Q: What does transition-state theory on rev-vdW-DF2//r2SCAN+rVV10 give for the reaction [C6H6N]* + InMe3 → Me* + [C6H6N]InMe2 (InMe3 = trimethylindium) at a full inhibitor layer of aniline (bound by aniline → C6H6N* + ½ H2; 4.5 per nm²) on clean TiN(100) (surface cell area 1.78 nm², p = 10 Pa) (remark: not checked against measurements; no saddle was found; the products lie above the transition state; with estimated vibrations)?
A: The log10 of the reaction probability at 250 °C is -16.3.

Q: What does transition-state theory on rev-vdW-DF2//r2SCAN+rVV10 give for the reaction Ru(EtCp)2 → C14H17Ru* + H* (by C-H scission, on the surface's metal atoms; Ru(EtCp)2 = bis(ethylcyclopentadienyl)ruthenium) at a full inhibitor layer of aniline (bound by aniline → C6H6N* + ½ H2; 4.0 per nm²), less one molecule per cell, on 0.25 ML O(hcp)/Ru(0001) in the (2×2) phase (surface cell area 1.76 nm², p = 10 Pa) (remark: not checked against measurements; with estimated vibrations)?
A: The E_a(from adsorbed state, 250 °C) in the Arrhenius rate law is 0.97 eV, the log k (base 10, k in s⁻¹) for the surface reaction from the adsorbed state at 250 °C is 4.7, the base-10 logarithm of the reverse rate coefficient in s⁻¹ at 250 °C is 11.4 and the log10 of the reaction probability at 250 °C is -8.4.

Q: What does transition-state theory on r2SCAN+rVV10 give for the reaction SiH(NMe2)3 → SiH(NMe2)2* + NMe2* (SiH(NMe2)3 = tris(dimethylamino)silane) at a full inhibitor layer of butanethiol (bound by BuSH → C4H9S* + ½ H2; 6.1 per nm²), less one molecule per cell, on bare W(110) slab (surface cell area 1.48 nm², p = 10 Pa) (remark: not checked against measurements; from a constrained structure, not a true saddle; the final products' energy is unknown; the inhibitors move aside, over an unknown barrier; the reference layer relaxed to a lower form; with estimated vibrations)?
A: The log10 of the net turnover frequency in s⁻¹ at 150 °C, neglecting competing reactions is -52.1, the log10 of the net turnover frequency in s⁻¹ at 250 °C, neglecting competing reactions is -42.9 and the log10 of the net turnover frequency in s⁻¹ at 350 °C, neglecting competing reactions is -36.7.

Q: What does HSE06-D3(BJ)//r2SCAN+rVV10 give for tricarbonyl(trimethylenemethane)ruthenium adsorbed on a full inhibitor layer of octylphosphonic acid (bound by OctPO3H2 + OH* → PC8H18O3* + H2O; 4.1 per nm²), less one molecule per cell, on a-SiO2 slab with 4.1 surface OH per nm² (1.45 nm² periodic slab model) (remark: not checked against measurements; one patch of a glass that a learned potential made; the reference layer relaxed to a lower form; the slab has a lower form)?
A: The molecular adsorption energy, E(surface + molecule) − E(surface) − E(molecule) is -0.54 eV.

Q: What does transition-state theory on rev-vdW-DF2//r2SCAN+rVV10 give for (cyclopentadienyl)tris(dimethylamido)hafnium adsorbed on a full inhibitor layer of 1-hexyne (bound by BuCCH + OH* → C6H9* + H2O; 5.0 per nm²), less one molecule per cell, on amorphous HfO2 with 6.7 OH per nm² (1.19 nm² cell) (remark: not checked against measurements; one patch of a glass that a learned potential made; with estimated vibrations)?
A: The log10(k_des/s⁻¹) for molecular desorption at 150 °C is 12.3.

Task: estimate the HSE06-D3(BJ)//r2SCAN+rVV10 result for the reaction Ru(chd)(CO)2* + H2 → RuH(chd)(CO)2* + H* (with that H on an atom that held the fragment) on amorphous MoO3 with 4.1 OH per nm² (a model of molybdenum's native oxide), carrying the product of Ru(chd)(CO)3 → Ru(chd)(CO)2* + CO (1.46 nm² periodic slab model) (remark: not checked against measurements; a spin crossing wasn't calculated; its electronic state is in doubt; one patch of a glass that a learned potential made; the precursor's own reaction is doubtful).
Answer: transition-state energy relative to the adsorbed state 0.32 eV and ΔE_TS (vs. separated reactants) 0.22 eV

Task: estimate the ωB97M-V//r2SCAN+rVV10 result for the reaction Ru(tmm)(CO)3 → Ru(tmm)(CO)2* + CO (Ru(tmm)(CO)3 = tricarbonyl(trimethylenemethane)ruthenium) at a full inhibitor layer of pinacolborane (bound by HBpin + H* → BC6H12O2* + H2; 1.7 per nm²) on NH2/NH-terminated amorphous Si3N4 (4.3 NH2/nm², 4.3 NH/nm²) (1.16 nm² periodic slab model) (remark: not checked against measurements; from a constrained structure, not a true saddle; its edge-sharing tetrahedra may be unusually reactive; one patch of a glass that a learned potential made; the constraint may raise the top; the slab has a lower form).
Answer: ΔE_TS (vs. separated reactants) 2.20 eV, transition-state energy relative to the adsorbed state 2.84 eV and transition-state energy difference between the inhibited and uninhibited surfaces (inhibited − uninhibited, each at its best site) 1.35 eV

Q: What does rev-vdW-DF2//r2SCAN+rVV10 give for an inhibitor layer of (dimethylamino)trimethylsilane (bound by SiMe3(NMe2) + H* → SiC3H9* + C2H7N) on amorphous Ta2O5 with 4.7 OH per nm² (1.27 nm² cell) (remark: r2SCAN+rVV10 missed its lab check on layers' densities and losses; one patch of a glass that a learned potential made; the slab has a lower form)?
A: The full-layer coverage, until sites run out or further molecules gain over 0.7 eV less than the first is 3.1 molecules per nm².

Task: estimate the transition-state theory on rev-vdW-DF2//r2SCAN+rVV10 result for the reaction Ru(EtCp)2 → C14H17Ru* + H* (by C-H scission; Ru(EtCp)2 = bis(ethylcyclopentadienyl)ruthenium) at a full inhibitor layer of butanoic acid (bound by nPrCOOH → C4H7O2* + ½ H2; 6.1 per nm²) on bare Cu(111) (1.48 nm² cell, gas at 10 Pa) (remark: not checked against measurements; a surface atom is drawn up, over an unknown barrier; from a constrained structure, not a true saddle; the final products' energy is unknown; with estimated vibrations).
Answer: log10 of the net turnover frequency in s⁻¹ at 150 °C, neglecting competing reactions -42.8, log10 of the net turnover frequency in s⁻¹ at 250 °C, neglecting competing reactions -34.7 and log10 of the net turnover frequency in s⁻¹ at 350 °C, neglecting competing reactions -29.2

Q: What does transition-state theory on r2SCAN+rVV10 give for the reaction HfCp(NMe2)3 → Hf(NMe2)3* + C5H5* (HfCp(NMe2)3 = (cyclopentadienyl)tris(dimethylamido)hafnium) on bare NiAl(110) (0.92 nm² cell, gas at 10 Pa) (remark: this method missed its lab check on sticking probabilities; a lower path may exist; crowded by its periodic images; with estimated vibrations)?
A: The log10 of the attempt frequency for reaction from the adsorbed state in s⁻¹ at 250 °C is 13.4 and the log k (base 10, k in s⁻¹) for the surface reaction from the adsorbed state at 250 °C is -5.7.

Task: estimate the optB88-vdW//r2SCAN+rVV10 result for (ethylcyclopentadienyl)(pyrrolyl)ruthenium adsorbed on bare Pt(111) slab (1.07 nm² periodic slab model) (remark: not checked against measurements; a lower, reacted state exists; its electronic state is in doubt).
Answer: molecular adsorption energy, E(surface + molecule) − E(surface) − E(molecule) -2.10 eV

Task: estimate the r2SCAN+rVV10 result for HfCl4 adsorbed on a full inhibitor layer of 3-hexyne (bound by hexyne → C6H9* + ½ H2; 3.2 per nm²), less one molecule per cell, on uncovered cubic TaN(100) in a distorted form (1.54 nm² periodic slab model) (remark: it binds more strongly between the inhibitors; its electronic state is in doubt; the ideal slab's distortion is peculiar to this cell).
Answer: d(Hf_mol···C_inh), shortest 2.16 Å, shortest adsorbate–surface Cl–Ta distance (Cl of the adsorbate, Ta of the surface) 2.56 Å, height of the precursor Hf atom above the topmost heavy atom of the undisturbed layer -0.2 Å and Bader net charge of the adsorbate -0.33 e

Q: What does transition-state theory on r2SCAN+rVV10 (no better than guessing on published processes) give for the initial uptake of MoF6 with no inhibitor on bare WC(0001), ending in W versus amorphous Si3N4 with 4.3 NH2 and 4.3 NH per nm² (precursor pressure of 10 Pa) (remark: this method missed its lab check on sticking probabilities; first steps on ideal surfaces, not a film's selectivity; one patch of a glass that a learned potential made; the slab has a lower form; this approach missed its lab check on selectivity; uptake on WC(0001) may be too high)?
A: The log₁₀ of the uptake-rate ratio of WC(0001) to Si3N4 at 250 °C is 0.2, the log₁₀ of the uptake-rate ratio of WC(0001) to Si3N4 at 400 °C is 1.0 and the log₁₀ of the uptake-rate ratio of WC(0001) to Si3N4 at 550 °C is 1.7.

Task: estimate the HSE06-D3(BJ)//r2SCAN+rVV10 result for the reaction Ge-H* + SiH3Cl → Ge-SiH3* + HCl on H-terminated Si0.5Ge0.5(100)-(2×1) (one H per dimer atom) (1.22 nm² periodic slab model) (remark: r2SCAN+rVV10 missed its lab check on barriers; one random arrangement of the alloy).
Answer: transition-state energy relative to the adsorbed state 1.75 eV and ΔE_TS (vs. separated reactants) 1.35 eV

Q: What does r2SCAN+rVV10 give for (tert-butylimido)tris(dimethylamido)tantalum adsorbed on a full inhibitor layer of (dimethylamino)trimethylsilane (bound by SiMe3(NMe2) → SiC5H14N* + ½ H2; 2.0 per nm²), less one molecule per cell, on bare Mo(110) slab (1.54 nm² periodic slab model)?
A: The shortest adsorbate–surface N–Mo distance (N of the adsorbate, Mo of the surface) is 2.28 Å, the shortest adsorbate–surface Ta–Mo distance (Ta of the adsorbate, Mo of the surface) is 2.95 Å, the height of the precursor Ta atom above the topmost heavy atom of the undisturbed layer is -2.1 Å and the Bader net charge of the adsorbate is -0.52 e.